formula & symmetry & case & theory & remark & result \\
\hline
In-Ga-Zn oxide (amorphous, 2:2:1 metal atomic ratio) & - & Zn atom (bonded to 5 O at 1.94 to 2.18 Å), defect-free, melt-quenched sample 2 & r²SCAN & such values missed their lab check; a learned potential made the glass & C_Q(⁶⁷Zn) 13.0 MHz; asymmetry η$_Q$ of the quadrupole coupling tensor 0.74 \\
BMe3 adsorbed on α-cristobalite SiO2(101) with 4.9 single silanols per nm² & - & non-dissociative adsorption, θ = 0.61 nm⁻² & RPBE-D3//r²SCAN+rVV10 & the same calculation in r2SCAN+rVV10 missed its lab check & adsorption energy, defined as E(adsorbate/surface) − E(surface) − E(free adsorbate) -0.36 eV \\
orthorhombic CrB$_4$ & Immm, #71 & structure optimized with r2SCAN, axes chosen so that c > b > a & r²SCAN & the lattice has imaginary phonons at 295 K in one or more functionals & average Fermi velocity 4.83 ×10⁵ m/s \\
cleavage of hydrogen from surface-bound CHNH$_2$, with CHNH and H both staying adsorbed, on Al$_3$Ti(110) terminated by aluminum & - & - & rev-vdW-DF2 & this method missed its lab check & activation energy (E$_a$) relative to the adsorbed reactant state 0.89 eV \\